Calculations on SrHfV2O8 (C2/m) with vdW-DF2 (remark: without LO-TO splitting) yield a highest optical phonon frequency at Γ of 915 cm⁻¹.
Calculations on rhombohedral MoLu3O6 (R-3, No. 148) with DFT (PBEsol) (remark: doubtful) yield a magnetic moment per atom of 0.30 μB per atom.
With DFT (PBEsol), we obtain for ScInN2 (C2/m) an E_f of -0.90 eV per atom.
Calculations on tetragonal CuNiHfSi2 (I-4m2, No. 119) with HISS yield a volume per atom of 13.6 Å3/atom.